Computed values

| Formula | System | Functional | Remark | Stable charge state at the a-La2O3 VBM [e] | Defect charge state with the Fermi level at the conduction band edge of amorphous La2O3 [e] |
|---|---|---|---|---|---|
| O interstitial near the amorphous La2O3/amorphous SiO2 interface | 5.3 Å from interface 1 in a-La2O3, coordinated by 3 La and 1 O in the +2 charge state and by 4 La in the -2 charge state | TASK | one site in one model; shallow levels aren't counted; includes a wider rearrangement of the stack; the defect moves or rebonds away from this site | 2 | -2 |